Computed values

Crystal & Case & Method & Remark & Result \\
\hline
clean TiN (100) facet & reaction AlHMe2 → C2H6Al* + H* (by C-H scission, with the H going to the surface's N; AlHMe2 = hydridodimethylaluminium), lateral cell area: 1.16 nm² & r2SCAN+rVV10 & - & newly formed H-N bond length in the product 1.04 Å \\
amorphous Si3N4 with 4.3 NH2 and 4.3 NH per nm² & reaction OctPO3H2 → C8H18O3P* + H* (by O-H scission, opening one of the surface's Si-N bonds; OctPO3H2 = octylphosphonic acid), 2.33 nm² cell & r2SCAN+rVV10 & its edge-sharing tetrahedra may be unusually reactive; one patch of a glass that a learned potential made; the slab has a lower form & newly formed H-N bond length in the product 1.02 Å; newly formed O-Si bond length in the product 1.67 Å \\
otherwise bare GaN(10$\bar{1}$0) & reaction CH3* → CH2* + H* (decomposition of an adsorbed fragment; the group's H moves to a surface N atom that is three or more bonds from its site, and its C atom bonds to a surface Ga atom that is two bonds from its site) at two bonded surface atoms (Ga-CH3 and N-H), 1.32 nm² slab cell & r2SCAN+rVV10 & - & new H-N bond length in the product 1.02 Å; new C-Ga bond length in the product 2.04 Å \\
otherwise clean AlN(11-20) & reaction OH* → O* + H* (decomposition of an adsorbed fragment; the group's H moves to a surface N atom that is three or more bonds from its site, and its O atom bonds to a surface Al atom that is two bonds from its site) at two bonded surface atoms (Al-OH and N-H), 1.07 nm² cell & r2SCAN+rVV10 & - & newly formed H–N bond distance in the final state 1.03 Å; newly formed O–Al bond distance in the final state 1.87 Å \\